According to DFT-HSE06, AuHg2AlS4 [I-42m] (on the lattice of AgHg2AlS4) has a mean distance to the nearest neighbour of 2.384 Å and a mean distance from the Au site to its 4 nearest neighbours of 2.560 Å. According to DFT-HSE06, LaHS2 [P21/m] (-3% uniaxial strain along [100], other dimensions held) has a mean distance to the nearest neighbour of 2.084 Å, a shortest distance from H to its first shell of neighbours of 1.340 Å and a longest distance from H to its first shell of neighbours of 1.340 Å. According to r2SCAN+D3(BJ), ZrSe5 [Cmcm] (-2.4% uniaxial strain along [001], other dimensions held) has a mean distance to the nearest neighbour of 2.542 Å, a shortest distance from Zr to its first shell of neighbours of 2.726 Å and a longest distance from Zr to its first shell of neighbours of 2.745 Å. According to DFT-r2SCAN, BaGaBO3F2 [P63/m] (on the lattice of BaAlBO3F2) has a mean distance to the nearest neighbour of 1.761 Å and a mean distance from the Ga site to its 5 nearest neighbours of 1.892 Å. At the DFT-r2SCAN level, intermetallic Pd3In [#221] (+2% uniaxial strain along [001], other dimensions held) shows a mean distance to the nearest neighbour of 2.828 Å, a shortest distance from In to its first shell of neighbours of 2.828 Å and a longest distance from In to its first shell of neighbours of 2.856 Å. At the DFT-r2SCAN level, AlB2N3 [#44] (-1.5% uniaxial strain along [010], other dimensions held) shows a mean distance to the nearest neighbour of 1.602 Å, a shortest distance from Al to its first shell of neighbours of 1.814 Å and a longest distance from Al to its first shell of neighbours of 1.850 Å. According to DFT-PBEsol, alpha-Co [#194] (+1.5% shear strain between [1-100] and [0001]) has a mean distance to the nearest neighbour of 2.422 Å, a shortest distance from Co to its first shell of neighbours of 2.422 Å and a longest distance from Co to its first shell of neighbours of 2.458 Å. At the DFT-r2SCAN level, ilmenite-type ZnSnO3 [R-3] (+3% biaxial strain in the (0001) plane, other dimensions held) shows a mean distance to the nearest neighbour of 2.065 Å, a shortest distance from Sn to its first shell of neighbours of 2.079 Å and a longest distance from Sn to its first shell of neighbours of 2.137 Å. According to DFT-r2SCAN, copper oxide (CuO) [#131] (+4.5% biaxial strain in the (100) plane, other dimensions held) has a mean distance to the nearest neighbour of 1.984 Å, a shortest distance from O to its first shell of neighbours of 1.973 Å and a longest distance from O to its first shell of neighbours of 2.018 Å. At the DFT-r2SCAN level, L12 CrPd3 (+2.25% shear strain between [110] and [001]) (remark: not the ground state) shows a mean distance to the nearest neighbour of 2.730 Å, a shortest distance from Cr to its first shell of neighbours of 2.730 Å and a longest distance from Cr to its first shell of neighbours of 2.774 Å. According to DFT-r2SCAN, ordered Ta0.25Nb0.75Mo [#47] (+1.6% uniaxial strain along [010], other dimensions held) has a mean distance to the nearest neighbour of 2.785 Å, a shortest distance from Mo to its first shell of neighbours of 2.781 Å and a longest distance from Mo to its first shell of neighbours of 2.817 Å. According to DFT-r2SCAN, intermetallic CoNi2Al [#166] (on the lattice of CoNi2Cu) has a mean distance to the nearest neighbour of 2.470 Å and a mean distance from the Al site to its 12 nearest neighbours of 2.476 Å. According to r2SCAN+D3(BJ), ordered Bi2Te1.5S1.5 [#31] (+0.75% shear strain between [010] and [100]) has a mean distance to the nearest neighbour of 2.757 Å, a shortest distance from Te to its first shell of neighbours of 2.895 Å and a longest distance from Te to its first shell of neighbours of 3.359 Å. At the r2SCAN+D3(BJ) level, platinum sulfide (PtS2) [#186] (on the lattice of SnS2) shows a mean distance to the nearest neighbour of 2.419 Å and a mean distance from the Pt site to its 6 nearest neighbours of 2.419 Å. According to DFT-r2SCAN, lutetium tantalum oxide (LuTaO4) [#36] (on the lattice of LaTaO4) has a mean distance to the nearest neighbour of 2.002 Å and a mean distance from the Lu site to its 9 nearest neighbours of 2.603 Å. According to DFT-HSE06, Mg2Pb2SSe3 [#156] (on the lattice of Mg2Hg2SSe3) has a mean distance to the nearest neighbour of 2.504 Å and a mean distance from the Pb site to its 4 nearest neighbours of 2.760 Å. According to DFT-r2SCAN, ZrPd [P4/nmm] (on the lattice of TaPd) has a mean distance to the nearest neighbour of 2.682 Å and a mean distance from the Zr site to its 14 nearest neighbours of 2.992 Å. According to DFT-HSE06, HfSiO4 [#141] (+1.5% uniaxial strain along [001], other dimensions held) has a mean distance to the nearest neighbour of 1.712 Å, a shortest distance from Si to its first shell of neighbours of 1.630 Å and a longest distance from Si to its first shell of neighbours of 1.630 Å. At the DFT-r2SCAN level, intermetallic MgNi2Al [#123] (+2.25% uniaxial strain along [110], other dimensions held) shows a mean distance to the nearest neighbour of 2.502 Å, a shortest distance from Mg to its first shell of neighbours of 2.657 Å and a longest distance from Mg to its first shell of neighbours of 3.064 Å. At the DFT-r2SCAN level, wurtzite ZnTe [#186] (+3.38% shear strain between [0001] and [1-100]) shows a mean distance to the nearest neighbour of 2.639 Å, a shortest distance from Zn to its first shell of neighbours of 2.637 Å and a longest distance from Zn to its first shell of neighbours of 2.658 Å. At the DFT-r2SCAN level, Pd3Zn2Al [Cmmm] (on the lattice of Cu3Zn2Al) shows a mean distance to the nearest neighbour of 2.523 Å and a mean distance from the Pd site to its 8 nearest neighbours of 2.538 Å. According to DFT-r2SCAN, CdInGaTe2S2 [#1] (on the lattice of ZnInGaTe2S2) has a mean distance to the nearest neighbour of 2.435 Å and a mean distance from the Cd site to its 4 nearest neighbours of 2.653 Å. At the DFT-r2SCAN level, Au2In2Sb [P-3m1] (-4.5% uniaxial strain along [11-20], other dimensions held) shows a mean distance to the nearest neighbour of 2.771 Å, a shortest distance from Au to its first shell of neighbours of 2.736 Å and a longest distance from Au to its first shell of neighbours of 2.945 Å. According to DFT-HSE06, lithium oxide (LiO) [#136] (+1.6% uniaxial strain along [100], other dimensions held) has a mean distance to the nearest neighbour of 1.698 Å, a shortest distance from Li to its first shell of neighbours of 1.915 Å and a longest distance from Li to its first shell of neighbours of 1.928 Å.